DFT results

| formula | functional | remark | log10 of the forward reaction rate per site in s⁻¹ at unit coverages and 200 °C | log10 of the forward reaction rate per site in s⁻¹ at unit coverages and 300 °C | log10 of the forward reaction rate per site in s⁻¹ at unit coverages and 400 °C | log10 of the site-normalized backward rate constant in s⁻¹ at unit coverages, 300 °C |
|---|---|---|---|---|---|---|
| the reaction SiF* + H* → HF* + Si* on Ni/Si-terminated NiSi(111) | harmonic transition-state theory on rev-vdW-DF2 | this method missed its lab check on barriers | -9.3 | -5.4 | -2.7 | 8.5 |